Calculated properties

Im-3m V(100) on Pm-3m VTc(100), fit 2; r2SCAN+rVV10; work of separation W_sep 7.48 J/m^2; minimum interfacial distance 2.59 angstrom; contact potential difference Φ(film) − Φ(substrate) -0.183 eV
Immm CsO(013) deposited on Fm-3m LiCl(100), lattice match 2; r2SCAN+rVV10; work of separation W_sep 0.0985 J/m^2; minimum interfacial distance 3.38 angstrom; interface dipole (ID) -0.130 eV
Pm-3m Ca3PN(110) on Pm-3m BaSnO3(110), fit 2; r2SCAN+rVV10; work of separation W_sep 1.19 J/m^2; minimum interfacial distance 2.31 angstrom; interface dipole (ID) -2.44 eV
P4/nmm SrHBr(001) deposited on Fm-3m K2Pt(110), lattice match 2; r2SCAN+rVV10; work of separation W_sep 0.276 J/m^2; minimum interfacial distance 3.23 angstrom; interface dipole (ID) 0.756 eV